{"compound": "ordered Si₁.₅Ge₁.₅N₄", "space_group": "Cc", "method": "WC", "remark": "doubtful: it includes the strain energy of another functional's geometry", "Si₃N₄–Ge₃N₄ mixing energy (P31c endmembers as reference) [meV per atom]": -0.084}